Calculations on Zr_{Hf} in Hf2Ge [I4/mcm] (1 in 16) with r2SCAN meta-GGA yield a lattice constant a of 6.611 Å, a lattice constant c of 5.284 Å, a mean distance from the doped site to its 15 nearest neighbours of 3.210 Å and a change in volume per atom of 0.277 %.
Calculations on Mo substituting for Hf in Hf2PSe2 [R-3m] (1 in 14) with r2SCAN+D3(BJ) yield a lattice constant a of 3.689 Å, a lattice constant c of 27.53 Å, a mean distance from the doped site to its 6 nearest neighbours of 2.582 Å and a change in volume per atom of -0.586 %.
With DFT (PBEsol), we obtain for Ga_{Si} in B2 CoSi (1 in 16) a lattice constant a of 2.759 Å, a mean distance from the doped site to its 8 nearest neighbours of 2.460 Å and a change in volume per atom of 0.493 %.
With r2SCAN meta-GGA, we obtain for Re_{Nb} in WC-type NbN (1 in 18) a lattice constant a of 2.947 Å, a lattice constant c of 2.870 Å, a mean distance from the doped site to its 6 nearest neighbours of 2.193 Å and a change in volume per atom of -0.624 %.